r²SCAN run on YMnRuGe2 (I-4m2) finished: enthalpy of formation = -0.68 eV atom⁻¹
r2SCAN+rVV10 run on SrGa2As2 (R-3m) finished: enthalpy of formation = -0.78 eV atom⁻¹
r²SCAN run on Ca2Pd9Ga3 (C2/c) finished: enthalpy of formation = -0.70 eV atom⁻¹
r²SCAN run on CrMnGaN (P-3m1) finished: enthalpy of formation = -0.43 eV atom⁻¹
r2SCAN+rVV10 run on Mn2Te2S (R-3m) finished: enthalpy of formation = -0.59 eV atom⁻¹
r²SCAN run on LiBaCoH6 (P312) finished: enthalpy of formation = -0.40 eV atom⁻¹
r²SCAN run on ZrFeGa (Imma) finished: enthalpy of formation = -0.41 eV atom⁻¹
r²SCAN run on K2In2B2P4O16(OH)2 (P-1) finished: enthalpy of formation = -2.30 eV atom⁻¹
r2SCAN+rVV10 run on LiTl2SnBr5 (Cmc21) finished: enthalpy of formation = -1.08 eV atom⁻¹
r²SCAN run on Ag2Cr2RhS6 (C2/m) finished: enthalpy of formation = -0.63 eV atom⁻¹
r2SCAN+rVV10 run on Ac2SiCl2 (P-3m1) finished: enthalpy of formation = -1.91 eV atom⁻¹
r2SCAN+rVV10 run on NaHgIF2 (P21/m) finished: enthalpy of formation = -1.75 eV atom⁻¹
r²SCAN run on BaSr2Mg2In2 (R-3m) finished: enthalpy of formation = -0.35 eV atom⁻¹
r²SCAN run on NbRhPd2 (I4/mmm) finished: enthalpy of formation = -0.42 eV atom⁻¹
r²SCAN run on Zr4Ir12B15 (P-1) finished: enthalpy of formation = -0.59 eV atom⁻¹
r2SCAN+rVV10 run on La6AgSe5 (C2/m) finished: enthalpy of formation = -1.91 eV atom⁻¹